At the PBEsol+SOC level, Al8AsPSb6 [Amm2] (remark: doubtful: it includes the strain energy of another functional's geometry) shows an energy of mixing from Al4PSb3 and Al4AsSb3 in the Pmm2 structure of 0.231 meV/atom.